LaCoC (Cmcm); r2SCAN+rVV10; maximum on-site magnetic moment: 0.94 μ_B; saturation magnetization: 0.23 T; abs((N_↑ − N_↓)/(N_↑ + N_↓)) at EF: 49 %; E(lowest non-FM order) − E(FM): 14 meV per magnetic atom